Simulation summary

According to HSE06, TiSTe (No. 164) (-4.5% biaxial strain in the (0001) plane, other dimensions held) has an electronic density of states near the Fermi level (within about 0.2 eV) of 0.363 states/eV per atom. According to r²SCAN, the Pt-Sn compound PtSn$_{2}$ (No. 58) has an electronic density of states near the Fermi level (within about 0.2 eV) of 0.477 states/eV per atom, an unscreened plasma energy averaged over polarisation directions of 6.181 eV and a bulk resistivity × MFP, directional mean of 11.22 10⁻¹⁶ Ω m². At the PBEsol level, the Ca-Ti-Ga compound CaTiGa (No. 129) shows an electronic density of states near the Fermi level (within about 0.2 eV) of 0.793 states/eV per atom, a G$_{Hill}$ of 22.82 GPa, an isotropic Young's modulus in the Voigt–Reuss–Hill (VRH) scheme of 59.69 GPa, a c$_{11}$ of 87.74 GPa, a c$_{12}$ of 15.70 GPa and a c$_{13}$ of 48.39 GPa. At the BLYP level, the Ru-Ir compound Ru$_{3}$Ir (No. 25) shows an electronic density of states near the Fermi level (within about 0.2 eV) of 0.938 states/eV per atom and an average band velocity magnitude at E$_{F}$ of 5.241 10⁵ m/s.